formula  method  remark  result
F-43m AlAs (110) on top of F-43m BeTe (110)  r2SCAN+rVV10 with HSE06 band edges  -  VBO (AlAs − BeTe) -0.247 eV; CBO (AlAs − BeTe) -0.651 eV
Fm-3m LiBr(100) on Ibam Na3AgO2(001)  r2SCAN+rVV10 with HSE06 band edges  -  VBO (LiBr − Na₃AgO₂) -1.77 eV; CBO (LiBr − Na₃AgO₂) 2.07 eV
R-3c InF3(01-12) on P-3m1 Ba5Ta4O15(0001)  r2SCAN+rVV10 with HSE06 band edges  -  VBO (InF₃ − Ba₅Ta₄O₁₅) -5.04 eV; CBO (InF₃ − Ba₅Ta₄O₁₅) -2.95 eV
P42/mnm TiO2(100) on Pbcn AlTaO4(010)  r2SCAN+rVV10  -  work of separation per unit area 1.02 J m⁻²; closest atomic contact across the interface 1.78 Å; interface dipole 0.773 eV
InTaO₄ (010)/Ir (001) interface  r2SCAN+rVV10  -  vertical distance across the interface 2.00 Å
Fm-3m Au (111)/Fm-3m Li₂S (111) stack  r2SCAN+rVV10 with HSE06 band edges  this method failed a lab check: a barrier's change between two metals on one substrate  ΦBn 2.53 eV; ΦBp 1.80 eV
Fm-3m Ca (110) on top of F-43m SiGe (110)  r2SCAN+rVV10  this method failed a lab check: work of separation  work of separation per unit area 2.72 J m⁻²
P4/mmm MnPt(110) on Pnma SrV2O6(100)  r2SCAN+rVV10 with HSE06 band edges  this method failed a lab check: a barrier's change between two metals on one substrate  ΦBn 0.580 eV; ΦBp 3.63 eV
Fddd RuGa₂ (001) on top of P-3m1 La₂O₂S (0001)  r2SCAN+rVV10 with HSE06 band edges  -  VBO (RuGa₂ − La₂O₂S) 2.81 eV; CBO (RuGa₂ − La₂O₂S) -0.686 eV
amorphous Al₂O₃/Au₃Al interface  r2SCAN  a learned potential made the glass; this method failed a lab check: effective work function on HfO₂  effective work function (EWF) 4.35 eV
R-3m RbTmS₂ (10-14) on top of F-43m AlSb (110)  r2SCAN+rVV10 with HSE06 band edges  4f levels left out  VBO (RbTmS₂ − AlSb) -1.61 eV; CBO (RbTmS₂ − AlSb) 0.0152 eV
Fm-3m LiI(100) on I-42d AgInS2(110), fit 2  r2SCAN+rVV10  -  work of separation per unit area 0.396 J m⁻²; closest atomic contact across the interface 2.39 Å; interface dipole -0.658 eV